BaCaTi2N4 (barium calcium titanium nitride) (P4mm)
functional: r2SCAN meta-GGA
mean Bader basin volume (Ba): 22.9 Å³
mean Bader basin volume (Ca): 14.1 Å³
mean Bader basin volume (Ti): 7.9 Å³
mean Bader basin volume (N): 16.3 Å³

C2H7GdO8S (P-1)
functional: r²SCAN+rVV10
mean Bader basin volume (Gd): 13.8 Å³
mean Bader basin volume (H): 3.1 Å³
mean Bader basin volume (C): 7.4 Å³
mean Bader basin volume (O): 14.7 Å³
mean Bader basin volume (S): 3.4 Å³